Formula; Space group; Case; Functional; Remark; Apparent carrier density from the size of the mean Hall coefficient at 295 K [×10²² cm⁻³]; Hall mobility at 295 K per nm of mean free path [cm²/(V s)]
hexagonal SrNi3Ge2; P6_3/mmc; r2SCAN structure; r2SCAN + Boltzmann transport with a constant mean free path; "this method missed its lab check; so anisotropic that a polycrystal's value can lie far from the mean"; 1.55; 3.04
La2Ru3Ge5; Ibam; r2SCAN structure, axes c < a < b; HSE06 + Boltzmann transport with a constant mean free path; "the same calculation in r2SCAN missed its lab check; so anisotropic that a polycrystal's value can lie far from the mean"; 0.671; 1.04
tetragonal YPt2Si2; P4/nmm; r2SCAN structure; LAK + Boltzmann transport with a constant mean free path; the same calculation in r2SCAN missed its lab check; 6.19; 0.828
hexagonal HfBe2; P6/mmm; r2SCAN structure; r2SCAN + spin-orbit coupling + Boltzmann transport with a constant mean free path; "the same calculation in r2SCAN missed its lab check; the lattice has imaginary phonons at 295 K in one or more functionals"; 4.24; 1.62
hexagonal MoAl5; P6_322; r2SCAN structure; r2SCAN + Boltzmann transport with a constant mean free path; this method missed its lab check; 2.01; 1.22
CsCl-type LaAg; Pm-3m; r2SCAN structure; HSE06 + Boltzmann transport with a constant mean free path; "the same calculation in r2SCAN missed its lab check; the lattice has imaginary phonons at 295 K in one or more functionals"; 3.68; 1.35
hexagonal Ru7B3; P6_3mc; r2SCAN structure; HSE06 + Boltzmann transport with a constant mean free path; the same calculation in r2SCAN missed its lab check; 3.21; 1.22
tetragonal Hf4NiP; P4/mcc; r2SCAN structure; HSE06 + Boltzmann transport with a constant mean free path; the same calculation in r2SCAN missed its lab check; 1.42; 2.29
trigonal Ni2In3; P-3m1; r2SCAN structure; r2SCAN + spin-orbit coupling + Boltzmann transport with a constant mean free path; the same calculation in r2SCAN missed its lab check; 2.81; 1.52
niobium gallium carbide MAX phase; -; r2SCAN structure; r2SCAN + spin-orbit coupling + Boltzmann transport with a constant mean free path; "the same calculation in r2SCAN missed its lab check; so anisotropic that a polycrystal's value can lie far from the mean"; 28.2; 0.165
hexagonal Mg3Pt; P6_3/mmc; r2SCAN structure; r2SCAN + Boltzmann transport with a constant mean free path; "this method missed its lab check; the bands' parts of the mean Hall coefficient nearly cancel, so unequal scattering could change even its sign"; 36.7; 0.154
BaNi12B6; R-3m; r2SCAN structure; PBEsol + Boltzmann transport with a constant mean free path; the same calculation in r2SCAN missed its lab check; 6.33; 0.628
Heusler ScPd2Sn; Fm-3m; r2SCAN structure; LAK + Boltzmann transport with a constant mean free path; the same calculation in r2SCAN missed its lab check; 1.65; 2.72
orthorhombic La3Os; Pnma; r2SCAN structure, axes c < a < b; LAK + Boltzmann transport with a constant mean free path; the same calculation in r2SCAN missed its lab check; 9.84; 0.181
tetragonal LuNiBC; P4/nmm; r2SCAN structure; PBEsol + Boltzmann transport with a constant mean free path; the same calculation in r2SCAN missed its lab check; 1.88; 1.53
Ta5Ga3; I4/mcm; r2SCAN structure; LAK + Boltzmann transport with a constant mean free path; "the same calculation in r2SCAN missed its lab check; so anisotropic that a polycrystal's value can lie far from the mean"; 1.12; 2.55